Computed values

5-coordinated surface site of GaF<sub>3</sub> (01-12), reaction Ga* + F* + H2O(g) → Ga(OH)* + HF(g) at a top Ga atom (originally bonded to 5 F), in-plane supercell area: 2.01 nm2
functional: r2SCAN+rVV10
remark: not checked against measurements
ligand-uptake reaction energy: -0.28 eV

fluorinated α-Al2O3(0001), with 10.2 F per nm², reaction Al(OH)* + F* + H2O(g) → Al(OH)2* + HF(g) at a top Al atom (originally bonded to 3 F and 3 O), in a rebuilt form of the surface, 1.37 nm² cell
functional: r2SCAN+rVV10
remark: not checked against measurements; the surface has many rebuilt forms, and lower ones may exist
ligand-uptake reaction energy: 0.11 eV

GaN(0001) with Cl at three quarters of a monolayer relative to the top Ga layer, reaction Ga* + Cl* + Hacnac(g) → Ga(acnac)* + HCl(g) (acnac = 4-iminopent-2-en-2-olate) at a top Ga atom (originally bonded to 3 N and 2 Cl), in-plane supercell area: 1.05 nm2
functional: RPBE//r2SCAN+rVV10
remark: not checked against measurements; the polar slab has an unscreened field
ligand-uptake reaction energy: 1.37 eV

β-ZrF<sub>4</sub>(100) + 1 ZrF<sub>4</sub> unit, reaction Zr* + F* + HI(g) → ZrI* + HF(g) at the added Zr atom (originally bonded to 6 F), in-plane supercell area: 1.54 nm2
functional: HSE06-D3(BJ)//r2SCAN+rVV10
remark: not checked against measurements
ligand-uptake reaction energy: 0.12 eV

CoCl<sub>2</sub>(10-14) plus one CoCl<sub>2</sub> unit, reaction Co* + Cl* + HCOOH(g) → Co(HCOO)* + HCl(g) at the added Co atom (originally bonded to 4 Cl), in-plane supercell area: 1.49 nm2
functional: HSE06-D3(BJ)//r2SCAN+rVV10
remark: not checked against measurements
ligand-uptake reaction energy: -0.08 eV

SnF<sub>4</sub> (001), reaction Sn(acnac)* + F* + Hacnac(g) → Sn(acnac)2* + HF(g) (acnac = 4-iminopent-2-en-2-olate) at a top Sn atom (originally bonded to 6 F), in-plane supercell area: 1.65 nm2
functional: rev-vdW-DF2//r2SCAN+rVV10
remark: not checked against measurements
ligand-uptake reaction energy: -0.36 eV